1. ScTaO4 [P-4m2], at 5 GPa: DFT-PBE (remark: doubtful) mean electron mass 0.66 electron masses
2. rhombohedral Ga2Al5As5Sb2 [R3m]: DFT (LDA) mean electron mass 0.35 electron masses
3. orthorhombic B2NP [Pmm2]: DFT-PBE mean electron mass 0.67 electron masses
4. monoclinic GaAlO3 [Cm], -2.4% biaxial strain in the (100) plane: DFT-PBEsol mean electron mass 0.32 electron masses
5. monoclinic SnPbBr4 [P2/m]: DFT (LDA) mean electron mass 0.37 electron masses
6. orthorhombic TaVO5 [Pmm2], +1.5% shear strain between [010] and [001]: DFT-PBE mean electron mass 2.38 electron masses
7. monoclinic ordered Ga0.5Al0.5As0.5P0.5 [Pm], -1.5% uniaxial strain along [010]: DFT-PBEsol mean electron mass 0.30 electron masses
8. monoclinic In4Al2P3As3 [Cm]: DFT (LDA) mean electron mass 0.07 electron masses